DFT results

- NaCuPO4 (P212121): r²SCAN+U formation energy relative to the convex hull 7 meV/atom, crystallographic density Dx 3.62 g/cm^3
- C4H12F6N10Si (P-1, #2): r²SCAN+rVV10 formation energy relative to the convex hull 79 meV/atom, cohesive energy (E_coh) 4.45 eV atom⁻¹, crystallographic density Dx 1.99 g/cm^3